Calculated properties

compound  symmetry  case  functional  remark  result
a-InGaZnO (In:Ga:Zn = 2:1:3)  -  Zn atom (neighbours O at 1.88 and 1.96 Å; H at 1.59 Å; nearest metal Zn at 2.66 Å; 1.59 Å from the defect) at an O vacancy holding two H (charge +2; as one H on metal and a hydroxyl; the missing O was bonded to 1 In and 2 Zn; nearest metals Zn at 1.9 Å, In at 2.2 Å, Zn at 2.4 Å, In at 3.1 Å and Zn at 3.6 Å)  r2SCAN  not checked against measurements; a learned potential made the glass; without the cell's charged background, about 0.2 eV higher per unit of positive charge; with the core hole its sign may differ  initial-state Zn 1s binding-energy shift (relative to its element's mean in the defect-free film) 1.58 eV; initial-state Zn 1s binding-energy shift (relative to the same atom without the defect) 0.64 eV
bare Mo(110)  -  p-toluidine adsorbed, 1.12 nm² cell  transition-state theory on rev-vdW-DF2//r²SCAN+rVV10  this method missed its lab check on desorption  Arrhenius activation energy of molecular desorption (250 °C) 3.25 eV; log10 of the rate constant of molecular desorption in s⁻¹ (150 °C) -18.7; log10 of the rate constant of molecular desorption in s⁻¹ (250 °C) -11.2; log10 of the rate constant of molecular desorption in s⁻¹ (350 °C) -6.2; log10 of the rate constant of molecular desorption in s⁻¹ (450 °C) -2.7
CH3CO/Pt(111)  -  -  rev-vdW-DF2  -  shortest bond from adsorbate C to surface Pt 1.96 Å; shortest bond from adsorbate O to surface Pt 2.25 Å; C-H bond length within the adsorbate 1.10 Å; C-C bond length within the adsorbate 1.50 Å; C-O bond length within the adsorbate 1.24 Å
interstitial hydrogen close to the interface of m-HfO2(001) with amorphous SiO2  -  0.5 Å into the amorphous SiO2 from interface 2, bonded to 1 O at charge +1, bonded to 2 Hf at charge -1  r2SCAN  one site in one model; a metastable level in HSE06; the H stays a proton, with its electrons on the stack's own atoms; the same calculation in HSE06 missed its lab check  transition level above valence band of monoclinic HfO2 (+1/0) 4.20 eV; transition level above valence band of monoclinic HfO2 (0/-1) 2.50 eV
monolayer MoS2 with F_S substitutions at a density of 2.9 nm⁻²  -  1.40 nm² cell  r²SCAN+rVV10  -  shift of the vacuum level from the unmodified surface (against the potential deep in the slab) 0.12 eV
wurtzite GaN doped with 16.7% Yb on the cation sites  -  stress-free, one quasi-random Ga40Yb8N48 cell  r2SCAN  not checked against measurements  longitudinal sound speed along c at open circuit 6.65 km/s
amorphous Al2O3 with 7.2 OH groups/nm²  -  N atom (in C6H19AlN3; bonded to 2 C and Al; accepting an H bond from O) of reacted Al(NMe2)3 (turned into C6H19AlN3 (with H from the slab, on Al and O)), coverage 0.90 per nm²  HSE06 ΔSCF on r²SCAN+rVV10 geometries  its lab check passed, but had no case like this; one small patch, and a learned potential made the glass; the surface is metastable, as it has a lower form; other products may be lower  core-level N 1s binding energy (from the vacuum level of the adsorbate-free surface, calibrated to one measured line) 403.42 eV
Lu5Ge3C  P63/mcm  r2SCAN structure  LAK + Boltzmann transport with a constant relaxation time  the same calculation in r2SCAN missed its lab check on Hall coefficients for a constant mean free path; so anisotropic that a polycrystal's value can lie far from the mean  ordinary weak-field Hall coefficient at 295 K (negative if electron-like) (field along a) 12.0 ×10⁻¹⁰ m³/C; ordinary weak-field Hall coefficient at 295 K (negative if electron-like) (field along c) -11.7 ×10⁻¹⁰ m³/C; ordinary weak-field Hall coefficient at 295 K (negative if electron-like) (averaged over directions) 4.11 ×10⁻¹⁰ m³/C
BH⁺ + PH3 + 2e⁻ channel in electron ionization of gas-phase BH(PH3)  -  -  ωB97M-V//ωB97X-D3(BJ)  not checked against measurements  thermochemical threshold energy at 0 K 10.47 eV
amorphous In-Ga-Zn oxide (In:Ga:Zn = 3:2:1)  -  O atom (bonded to 3 In and 1 Zn at 2.02 to 2.34 Å), defect-free, quenched sample 1  r2SCAN  such values missed their lab check; a learned potential made the glass  quadrupole coupling C_Q of ¹⁷O 3.34 MHz; field-gradient asymmetry η 0.28
aqueous conversion of [Zn(NH2OH)(OH)(H2O)4]⁺ (octahedral, singlet, ligand bound by 1 amine N, protonated at O on N) to [Zn(NH2OH)(OH)(H2O)2]⁺ (tetrahedral, singlet, ligand bound by 1 amine N, protonated at O on N)  -  balanced by liquid water; ligand, in any protonation state: hydroxylamine  ωB97M-V/SMD//B3LYP-D4 with no outer waters  not checked against measurements  standard Gibbs energy change at 25 °C 4.3 kJ/mol
4H-SiC  -  interstitial Fe (Fe_i) diffusion, path: the lowest for long-range travel within one plane, charge +2  HSE06  a change of spin could lower the barrier; a rival form or path lies close; not checked against measurements  migration volume (positive if pressure raises the barrier) 9.8 Å³